Computed values

* AgLuSrTe₃ (#63): an optimally tuned hybrid (PBE-based) optimally tuned α_SR 35.6 %, spread of the WF selected for tuning 3.07 Å²
* Ti₃Zn₂O₈ (101) surface (#81): DFT-r2SCAN (remark: may be polar) surface energy σ 1.23 J/m2
* VMnLi₂O₄F (#62): r2SCAN+U site magnetic moment (max.) 4.16 Bohr magnetons, magnetic polarization J 0.00 T, ferromagnetic stabilization energy relative to the lowest competing magnetic order -6 meV per magnetic atom
* Pd₆NiSb (#225): DFT-r2SCAN formation energy -0.19 eV atom⁻¹
* Pd₅CoSi₃ (#38): DFT-r2SCAN formation energy -0.58 eV atom⁻¹
* defect chalcopyrite cadmium gallium telluride: DD-RSH-CAM with spin-orbit coupling calculated E_g 1.92 eV
* TiPb₃O₄ (#160): r2SCAN+U+rVV10 volumetric mass density 8.61 g/cm^3, E_hull (compound itself excluded from the hull) 177 meV per atom, DOS at the Fermi level 0.10 per eV per atom
* Li₅AsO (#62): DFT-r2SCAN volumetric mass density 2.44 g/cm^3, E_hull (compound itself excluded from the hull) 31 meV per atom, cohesive energy 3.23 eV atom⁻¹